{"formula": "Ta4N", "sg": "I4/mmm", "xc": "r²SCAN", "mass per unit volume [g cm⁻³]": 15.92, "energy above the lowest-energy combination of other phases [meV atom⁻¹]": 49, "atomisation energy per atom [eV/atom]": 7.90, "N(EF) [per eV per atom]": 0.37}